DFT results

## GePd2Sb (space group P2_1/c)
r²SCAN results
calculated band gap: 0.00 eV

## Ag2F8GeK (space group P-1)
HSE results
calculated band gap: 1.39 eV